| crystal | space group | system | theory | frequency of the lowest Γ-point optical mode (negative values denote imaginary frequencies) [cm-1] | Tr(κL)/3 at 300 K [W m-1 K-1] | κ_lat ⊥ c at 300 K [W m-1 K-1] | κl,avg (300 K, no isotope scattering) [W m-1 K-1] |
|---|---|---|---|---|---|---|---|
| MgCN2 | P63/mmc | +0.75% shear strain between [1-100] and [11-20] | DFT (PBEsol) | 30.23 | 18.99 | 19.64 | 19.47 |